Formula & Space group & System & Functional & Remark & Result \\
\hline
K1 O3 Zr1 & C2/m & - & HSE06 & - & average volume per atom 14 Å³/atom \\
Bi1 Cr1 F6 & R$\bar{3}$ & - & r²SCAN50 & - & calculated energy band gap 9.7 eV \\
Cd1 Pb4 S1 Te4 & R$\bar{3}$m & +1.6% biaxial strain in the (0001) plane, other dimensions held & GW (G0W0 from r²SCAN) & - & calculated E$_g$^dir 1.042 eV \\
GaSiIO6 & P312 & - & r²SCAN & without LO-TO splitting & highest optical phonon frequency at Γ 711 1/cm \\
Br5 Rb2 S1 Ta1 & I4mm & - & r²SCAN & doubtful & hole effective mass (harmonic mean over directions) 1.311 m0 \\
Cu2CdSnTe4 & I-42m & +1.5% uniaxial strain along [100] & r²SCAN+rVV10 & - & E$_{strain}$ 0.739 meV per atom; uniaxial stress (+ tensile, − compressive) 0.538 GPa \\
Al1 In5 P6 & Pmm2 & on the lattice of In5AlAs6 & r²SCAN & - & average nearest-neighbour interatomic distance 2.574 Å; mean P-site bond distance (CN = 4) 2.614 Å \\
ordered Sc$_{0.5}$In$_{0.5}$YN$_2$ & C2/m & - & vdW-DF-cx & - & m$_e$* 0.37 m0 \\
SrAg2SiSSe3 & P1 & - & OFR2 & - & hole effective mass (harmonic mean over directions) 0.348 m0 \\
Cs2Sn2Br3Cl2I & Amm2 & - & EV93 & - & hole effective mass (harmonic mean over directions) 0.152 m0 \\
Ag8 Sc1 Ta1 & P4/m & - & optB88-vdW & - & average volume per atom 18 Å³/atom \\
ordered In$_{0.125}$Al$_{0.875}$As$_{0.625}$P$_{0.375}$ & R3m & - & GGA-PBEsol & - & heat of formation -0.4 eV atom⁻¹ \\
ordered Sc$_{0.25}$Ga$_{0.25}$Al$_{0.5}$N & Pmm2 & +1.5% biaxial strain in the (001) plane & GGA-PBEsol & - & E$_{strain}$ 2.948 meV per atom; average in-plane normal stress (+ tensile, − compressive) 2.766 GPa \\
ordered Mg$_{0.5}$Zn$_{0.5}$S$_{0.25}$Se$_{0.75}$ & P3m1 & +2% uniaxial strain along [11-20] & r²SCAN+D3(BJ)-ATM & - & average volume per atom 23 Å³/atom \\
Os1 V4 W1 & Cmmm & - & r²SCAN & - & lowest optical-branch frequency at the BZ center (negative for an imaginary mode) 159.0 1/cm \\
B1 Hg2 Li1 Se4 & I$\bar{4}$ & +3% biaxial strain in the (001) plane, other dimensions held & r²SCAN & without LO-TO splitting & highest optical phonon frequency at Γ 521 1/cm \\